[rVV10] GeSnS2Se2 [Pm] (remark: without LO-TO splitting): highest Γ-point phonon frequency = 304 cm^-1
[r2SCAN] RbKCa2Sb2 [P4mm] (remark: without LO-TO splitting): highest Γ-point phonon frequency = 201 cm^-1